First-principles data

## La2AgGa10 (I4/mmm)
r²SCAN results
states at the Fermi level per eV per atom of its element (La 5d): 0.32
states at the Fermi level per eV per atom of its element (La 4f): 0.13
states at the Fermi level per eV per atom of its element (Ag 4d): 0.039
states at the Fermi level per eV per atom of its element (Ga 4s): 0.053
states at the Fermi level per eV per atom of its element (Ga 4p): 0.16